[DFT (r2SCAN)] orthorhombic MgZnS2 (space group Pna21): density ρ = 3.02 g/cm^3, formation energy ΔEcp relative to the most competing phases = 23 meV atom⁻¹, cohesive energy of the solid = 3.58 eV/atom
[hybrid DFT (HSE06)] RuW7Si16O48 (space group C2): calculated energy band gap = 1.1 eV
[DFT (r2SCAN)] CuRuO4 (space group I41md) (remark: the crystal is unstable): ΔE for O2 release = -0.89 eV per molecule
[r2SCAN+rVV10] monoclinic Pb2CoWO6(1 0 -1) (space group C2/m): electron affinity Eea calculated with a semilocal XC functional = 4.15 eV, ionisation potential from a semi-local functional = 5.04 eV
[r2SCAN+U] Mo2O5 (space group Pmmn): formation enthalpy = -1.9 eV/atom
[DFT (r2SCAN)] tetragonal LaMgSn2 (space group I-42m), interstitial hydrogen: interstitial hydrogen binding energy = -0.27 eV, lattice volume expansion due to a single hydrogen interstitial = 4.3 Å^3, change in total magnetic moment of the cell on adding one H atom = 0.00 μB
[r2SCAN+rVV10] orthorhombic YbAuSi (space group Imm2): calculated energy band gap = 0.0 eV
[DFT (r2SCAN)] cubic ZrCo4Al (space group F-43m), spin polarization neglected: density ρ = 7.90 g/cm^3, cohesive energy of the solid = 4.84 eV/atom, total density of states (TDOS) at EF = 1.075 per eV per atom